DFT results

With HSE06-D3(BJ) on r2SCAN+rVV10 geometries, we obtain for a bilayer of GaSe-type GaInS2 (S-In-Ga-S from the bottom) on GaSe-type GaInS2 (S-Ga-In-S from the bottom) in AbbA AbbA stacking (sites lettered from the bottom, anions in capitals) (remark: not checked against measurements; sensitive to the layer spacing, which this method didn't relax) an energy relative to AbbA BccB stacking of 103.27 meV per unit cell.

With DFT (LDA), we obtain for a bilayer of GaSe-type In2SSe (S-In-In-Se from the bottom) on GaSe-type In2SSe (Se-In-In-S from the bottom) in AbbA AbbA stacking (stacking listed bottom to top, anions in uppercase) (remark: not checked against measurements) an energy relative to AbbA BccB stacking of 86.81 meV per unit cell and an interlayer spacing between the facing atomic planes of 3.655 Å.

Calculations on a bilayer of GaSe-type Ga2SeTe (Se-Ga-Ga-Te from the bottom) in AbbA CaaC stacking (stacking listed bottom to top, anions in uppercase) with optB86b-vdW (remark: not checked against measurements; sensitive to the choice of valence shells) yield an energy relative to AbbA BccB stacking of 7.07 meV per unit cell and an interlayer spacing between the facing atomic planes of 3.328 Å.